Calculated properties

We ran r²SCAN on CaHgZnS3 (P3m1) and found that its m_e* is 0.16 m0.
We ran r²SCAN on Cd₂KP₂Rb (P-3m1, trigonal) and found that its calculated min. direct gap is 0.679 eV.